Crystal  Symmetry  Case  Theory  Defect formation energy [eV]
MgPbSn4Se6  P2/m  neutral Se vacancy (site 3 of 4), 24-atom cell, from the pure elements  r2SCAN  2.35
Mo<sub>5</sub>Nb<sub>3</sub>CN<sub>7</sub>  Pm  neutral C<sub>N</sub> center (site 3 of 7), relative to the pure elements, supercell of 32 atoms  r2SCAN  0.94
ordered Hf<sub>0.75</sub>Zr<sub>0.25</sub>P  P3m1  neutral V<sub>Zr</sub> center, relative to the pure elements, supercell of 32 atoms  PET-MAD-S 1.6 (machine-learned potential)  3.38
WPtSrO<sub>6</sub>  P312  neutral V<sub>O</sub> center, relative to the pure elements, supercell of 27 atoms  HSE06  2.06